Rb3Fe2Cl9 [P-3m1]
functional: r2SCAN+U+rVV10
shortest Fe–Cl distance: 2.28 angstrom
shortest Rb–Cl distance: 3.44 angstrom

Al2 Ce2 Sn1 [Cmcm]
functional: r2SCAN
shortest Al–Al distance: 2.52 angstrom
shortest Al–Sn distance: 2.71 angstrom
shortest Ce–Sn distance: 3.27 angstrom
shortest Ce–Al distance: 3.34 angstrom

C1 Co1 Fe2 Mg1 [P4/mmm]
functional: r2SCAN
shortest Fe–C distance: 1.93 angstrom
shortest Co–C distance: 1.94 angstrom
shortest Mg–Co distance: 2.73 angstrom

Cs1 Np3 O9 [P6/mmm]
functional: r2SCAN
shortest Np–O distance: 2.07 angstrom
shortest Cs–O distance: 3.52 angstrom

perovskite KZnF3 [Pm-3m]
functional: r2SCAN
shortest Zn–F distance: 2.02 angstrom
shortest K–F distance: 2.86 angstrom

LaCu2Sb2O4Te2 [I4/mmm]
functional: r2SCAN+rVV10
shortest Sb–O distance: 2.18 angstrom
shortest La–O distance: 2.48 angstrom
shortest Cu–Te distance: 2.59 angstrom

Na3HfV2Se6 [C2/m]
functional: r2SCAN
shortest V–Se distance: 2.62 angstrom
shortest Hf–Se distance: 2.66 angstrom
shortest Na–Se distance: 2.94 angstrom

SrAgZn2Al [Imm2]
functional: r2SCAN
shortest Zn–Zn distance: 2.56 angstrom
shortest Zn–Al distance: 2.59 angstrom
shortest Ag–Al distance: 2.64 angstrom
shortest Sr–Zn distance: 3.36 angstrom

Cl1 Cs1 F2 Tl2 [P21/m]
functional: r2SCAN+rVV10
shortest Tl–F distance: 2.38 angstrom
shortest Cs–F distance: 2.91 angstrom
shortest Tl–Cl distance: 2.95 angstrom

Fe1 La3 O6 [Cmc21]
functional: r2SCAN+U
shortest Fe–O distance: 1.89 angstrom
shortest La–O distance: 2.34 angstrom

Rh2 Sb1 Y5 [I4/mcm]
functional: r2SCAN
shortest Y–Rh distance: 2.89 angstrom
shortest Y–Sb distance: 3.30 angstrom

Au2 Bi1 Pd6 [C2/m]
functional: r2SCAN
shortest Pd–Au distance: 2.72 angstrom
shortest Pd–Pd distance: 2.73 angstrom
shortest Pd–Bi distance: 2.83 angstrom

Cl4 Tl1 U1 [C2/c]
functional: r2SCAN+U
shortest U–Cl distance: 2.86 angstrom
shortest Tl–Cl distance: 3.26 angstrom

Sr3Mn2UO9 [P-3m1]
functional: r2SCAN+U
shortest Mn–O distance: 1.97 angstrom
shortest U–O distance: 2.06 angstrom
shortest Sr–O distance: 2.63 angstrom

Pd1 Sc2 Zn16 [R3m]
functional: r2SCAN
shortest Zn–Zn distance: 2.48 angstrom
shortest Pd–Zn distance: 2.61 angstrom
shortest Sc–Zn distance: 2.96 angstrom
shortest Sc–Pd distance: 3.02 angstrom

Ag1 F9 Na2 Rb3 [C2/m]
functional: r2SCAN
shortest Ag–F distance: 1.97 angstrom
shortest Na–F distance: 2.16 angstrom
shortest Rb–F distance: 2.82 angstrom

Mo4 O12 Pa1 [I4/mmm]
functional: r2SCAN+U
shortest Mo–O distance: 1.90 angstrom
shortest Pa–O distance: 2.30 angstrom

Se2 Ta1 [C2/m]
functional: r2SCAN+rVV10
shortest Ta–Se distance: 2.51 angstrom

As3 Cr1 Y1 [Pmc21]
functional: r2SCAN
shortest Cr–As distance: 2.48 angstrom
shortest As–As distance: 2.66 angstrom
shortest Y–As distance: 2.97 angstrom

Cs2 Mo3 O12 Se1 [P63]
functional: r2SCAN
shortest Mo–O distance: 1.71 angstrom
shortest Se–O distance: 1.71 angstrom
shortest Cs–O distance: 3.05 angstrom

Ca3P2 [P-3m1]
functional: r2SCAN+rVV10
shortest Ca–P distance: 2.80 angstrom

BaY2Mg9 [R-3m]
functional: r2SCAN
shortest Mg–Mg distance: 3.01 angstrom
shortest Y–Mg distance: 3.43 angstrom
shortest Ba–Mg distance: 3.57 angstrom

Cs4AuHCl2 [P2/m]
functional: r2SCAN+rVV10
shortest Cs–H distance: 3.35 angstrom
shortest Cs–Cl distance: 3.39 angstrom
shortest Cs–Au distance: 3.49 angstrom

Cl6 Cs1 Na1 Pa1 [P-31c]
functional: r2SCAN+rVV10
shortest Pa–Cl distance: 2.65 angstrom
shortest Na–Cl distance: 2.77 angstrom
shortest Cs–Cl distance: 3.43 angstrom